LAK on r2SCAN geometries gives an O atom (of a hydroxyl; neighbours In at 2.13 Å (which has 6 O), Zn at 2.29 Å (5 O), In at 2.35 Å (6 O); H at 1.002 Å; 1.0 Å from the defect) at interstitial H (charge -1; as a hydroxyl; nearest metals Ga at 2.4 Å, Zn at 2.6 Å, Ga at 2.6 Å, In at 2.7 Å and In at 2.9 Å) in amorphous phase of InGaZnO<sub>4</sub> (3 K/ps quench) (remark: such values missed their lab check; a learned potential made the glass; metals trap two of the electrons, and in HSE06 such forms are almost never as stable as charge +1; includes a lasting rearrangement of the glass) an oxygen-17 quadrupolar coupling C_Q of -3.33 MHz and an electric-field-gradient (EFG) asymmetry η of 0.17.
RPBE//rev-vdW-DF2 gives ZnF<sub>2</sub>(ads) on Mo(110) (remark: the same calculation in rev-vdW-DF2 missed its lab check on binding energies; an adsorbate has partly split; some starts fell apart, so it may be short-lived) an adsorption Gibbs free energy ΔG<sub>ads</sub>(T, p) at T = 200 °C and p = 10 Pa, harmonic approximation of -0.76 eV, an adsorption Gibbs free energy ΔG<sub>ads</sub>(T, p) at T = 300 °C and p = 10 Pa, harmonic approximation of -0.53 eV and an adsorption Gibbs free energy ΔG<sub>ads</sub>(T, p) at T = 400 °C and p = 10 Pa, harmonic approximation of -0.31 eV.
r2SCAN on r2SCAN+rVV10 geometries gives one H2O molecule in glassy HfO<sub>2</sub> (at one cell's lowest site, centred 2.45 Å from the nearest atom of the undisturbed glass, closest contact H to O 1.56 Å) (remark: not checked against measurements; a learned potential made the glass; for the intact gas, which may also react with the glass) an incorporation energy relative to the isolated gas species (negative if bound) of -1.03 eV.
DFT (PBEsol) predicts that Al2O3 (R-3c) (corundum-type structure, in biaxial tension in (10-10), equal strains in the plane, free along its normal) (remark: past the first instability in r2SCAN) has an in-plane Cauchy stress (σ<sub>1</sub> + σ<sub>2</sub>)/2 under 10% biaxial strain of 33.2 GPa, an in-plane Cauchy stress (σ<sub>1</sub> + σ<sub>2</sub>)/2 under 10.3% biaxial strain of 33.4 GPa, an in-plane Cauchy stress (σ<sub>1</sub> + σ<sub>2</sub>)/2 under 10.5% biaxial strain of 33.4 GPa, an in-plane Cauchy stress (σ<sub>1</sub> + σ<sub>2</sub>)/2 under 10.8% biaxial strain of 32.6 GPa, an in-plane Cauchy stress (σ<sub>1</sub> + σ<sub>2</sub>)/2 under 11% biaxial strain of 30.2 GPa and an in-plane Cauchy stress (σ<sub>1</sub> + σ<sub>2</sub>)/2 under 11.2% biaxial strain of 27.0 GPa.
PBEsol ΔSCF on r2SCAN+rVV10 geometries gives a C atom (in C10H14IrO4; bonded to O and 2 C; one of 4 alike) of the adsorbed product of the step Si-H* + Ir(acac)3 → Si-Ir(acac)2* + Hacac on Si(100)-(2×1), with one H on each dimer atom (coverage 0.85 per nm²) (remark: not checked against measurements; the product may have lower forms; less sure, as electrons probably drifted into a level that the hole pulls down) a core-level C 1s binding-energy shift (relative to C bonded to O and 2 C in gaseous Ir(acac)3) of -0.19 eV.
r2SCAN meta-GGA gives an O atom (bonded to 1 In and 3 Zn at 1.90 to 2.20 Å) in amorphous 2:1:3 indium-gallium-zinc oxide (defect-free, quenched sample 2) (remark: such values missed their lab check; a learned potential made the glass) an oxygen-17 quadrupolar coupling C_Q of -2.63 MHz and an electric-field-gradient (EFG) asymmetry η of 0.82.
r2SCAN+rVV10 predicts that a parallel-plate capacitor of wurtzite-type Al<sub>0.67</sub>Sc<sub>0.33</sub>N(0001) with both Al(111) plates grounded (10 cation planes thick, ordered alloy with zigzag chains of the rarer cation, fcc Al strained to fit the film, abrupt single-domain model) (remark: not checked against measurements) has a mean out-of-plane polar cation–anion off-centring in the bulk material of 0.50 Å.
r2SCAN with semicore states predicts that an In atom (bonded to 5 O at 2.07 to 2.29 Å) in amorphous 1:3:2 indium-gallium-zinc oxide (defect-free, quenched sample 5) (remark: such values missed their lab check, which had only other elements; a learned potential made the glass) has a quadrupole coupling constant C_Q of ¹¹⁵In of 113 MHz.
transition-state theory on rev-vdW-DF2//r2SCAN+rVV10 predicts that the reaction [C6H4N3]* + MoCl5 → Cl* + [C6H4N3]MoCl4 at a full inhibitor layer of benzotriazole (bound by benzotriazole + OH* → C6H4N3* + H2O; 2.1 per nm²) on amorphous SiO<sub>2</sub> film surface with an areal OH density of 4.1/nm² (1.45 nm² cell, gas at 10 Pa) (remark: not checked against measurements; from a constrained structure, not a true saddle; one patch of a glass that a learned potential made; the slab has a lower form; with estimated vibrations) has a log10 of the site-normalised net rate (s⁻¹) at 250 °C, parallel reactions not considered of -12.1, a log10 of the site-normalised net rate (s⁻¹) at 400 °C, parallel reactions not considered of -9.6 and a log10 of the site-normalised net rate (s⁻¹) at 550 °C, parallel reactions not considered of -8.0.
ωB97X-D3(BJ) gives gaseous ScEtCl2 (name: dichloro(ethyl)scandium) a distance from central Sc to ligand C of 2.113 Å, a distance from central Sc to ligand Cl of 2.304 Å, a C–Sc–Cl angle of 115 ° and a Cl–Sc–Cl angle of 130 °.
r2SCAN meta-GGA gives the As–H complex (As<sub>Si</sub>–H<sub>i</sub>) in 4H-SiC (4H polytype, charge 0, on the Si site with 4 C at 1.88 to 1.89 Å) a mean Bader charge per atom for 3 C atoms lying 1.9 Å from the defect center of -2.24 e, a mean Bader charge per atom for 3 Si atoms lying 2.3 Å from the defect center of 2.74 e, an average Bader charge of 3 C atoms 2.9 Å from the defect center (lower-valued of 2 types at that distance) of -2.72 e, a net Bader charge of one carbon atom located 2.9 Å from the center of the defect, for the higher-valued of 2 kinds of site there of -2.31 e, a mean Bader charge per atom for 4 Si atoms lying 3.3 Å from the defect center of 2.75 e and a q<sub>Bader</sub>(C) for one atom 4.1 Å from the defect center of -2.72 e.
rev-vdW-DF2 gives the reaction Ru(cymene)(chd)* → Ru(cyclo[CH2CHCHCHCHCH])(cymene)* + H* on Ru(10-15) (chd: 1,3-cyclohexadiene, cymene: p-cymene) (remark: this method puts whole depositions too far uphill) a reaction energy at infinite separation of the adsorbed species of -0.57 eV.
ωB97M-V/C-PCM//B3LYP-D4 gives the aqueous cleavage of the Si-N bond of Si(NHSiH3)3-NH2 (a cluster model of silicon nitride) by water (helped by acetic acid) (3 further explicit waters, etchant at 1 mol/L, associative path) (remark: this method missed its lab check; in ωB97M-V/SMD it lies below a neighboring minimum, so is no barrier from that side) a TS2 free energy referenced to the free reactants (H-transfer step, T = 25 °C) of 25.6 kJ/mol and a Gibbs free energy change from the isolated reactants to transition state 3 (silicon–nitrogen bond scission) at 25 °C of 20.6 kJ/mol.
DFT (PBEsol) gives polar orthorhombic (Pca21) ZrO2 with Y on 6.25% of the cation sites and compensating vacancies on 1.56% of the O sites (stress-free, one quasi-random Zr30Y2O63 cell, single domain, axis 1 the long one and 3 along the polarization as counted from fluorite) (remark: not checked against measurements) an elastic constant C<sub>44</sub> of 76 GPa, an elastic constant C<sub>55</sub> of 73 GPa and an elastic constant C<sub>66</sub> of 106 GPa.
rev-vdW-DF2 gives CH<sub>3</sub>CH<sub>2</sub>CH adsorbed on the N-terminated (10-11) surface of ε-TaN (remark: this method missed its lab check) an E<sub>f</sub> (vs. CH<sub>4</sub>(g), H<sub>2</sub>(g)) of 1.06 eV.
r2SCAN+rVV10//rev-vdW-DF2 predicts that solid Co(C6H10)(C5H5) (C6H10 has SMILES C=CCCC=C) (molecular crystal, space group Pc, 2 formula units per primitive cell, an ordered model of a disordered crystal) (remark: the same calculation in rev-vdW-DF2 missed its lab check on differences between like compounds) has a sublimation energy at 0 K without ZPE of 93.8 kJ/mol and a latent heat of sublimation at 298 K, estimated by subtracting 2RT from the static energy of 88.9 kJ/mol.